First-principles data

| crystal | space group | system | functional | nuclear quadrupole coupling constant CQ of ⁷³Ge [MHz] | site spin magnetisation (Voronoi-cell integration) [electrons] |
|---|---|---|---|---|---|
| alpha-quartz GeO2 | P3121 | Hf on Ge's site next to a vacancy of Ge, charge -1, spin 1/2, about C1 symmetry, nucleus: Ge with 4 O at 1.70 to 1.78 Å, 4.01 Å from the atom with the most spin | DD-PBE0 on HSE06 geometries | 44.9 | 0.001 |